Calculated properties

bare W(110) slab, surface W atom (bonded to 10 W, and to Si of the adsorbate; 0.1 Å above the adsorbate-free surface's top heavy atom) beside reacted SiH2I2 (split into SiH2 (on W) and 2 × I (on W)), coverage 0.88 × 10¹⁴ cm⁻²; r²SCAN ΔSCF on r²SCAN+rVV10 geometries (remark: its lab check passed, but had no case like this; other products may be lower); binding energy of the W 4f7/2 photoemission line (zero at the Fermi level, calibrated using one measured line): 31.16 eV; W 4f7/2 core-level shift with respect to the substrate line: -0.23 eV; ΔBE_initial(W 4f7/2) vs. substrate peak: -0.07 eV; final-state contribution to the W 4f7/2 core-level shift relative to the substrate peak: -0.16 eV
W(110)/amorphous HfO₂/W(110) stack, W atom (bonded to 1 O at 2.18 Å, 10 W at 2.65 to 3.22 Å and 1 Hf at 3.69 Å; in the electrode's outer plane) in a stack; PBEsol ΔSCF on r²SCAN geometries (remark: atoms' shifts narrowly missed their lab check; one small model of the interface; the stack has a lower, rebuilt form); tungsten 4f7/2 photoelectron binding energy E_b below the Fermi level, calibrated to one experimental reference line: 31.26 eV; W 4f BE shift vs. the electrode-interior average: 0.12 eV; initial-state W 4f CLS (vs. electrode interior average): 0.22 eV; core-hole screening contribution to the W 4f binding energy shift from the average line position inside the electrode: -0.10 eV
bare Rh(111) slab, W atom (bonded to 6 F, and to Rh of the surface) of intact adsorbed WF6, coverage 1.01 × 10¹⁴ cm⁻²; PBEsol ΔSCF on r²SCAN+rVV10 geometries (remark: its lab check passed, but had no case like this; its calibration, in a metal, may not carry over; less sure for a transition metal in a compound); binding energy of the W 4f7/2 photoemission line (zero at the Fermi level, calibrated using one measured line): 34.07 eV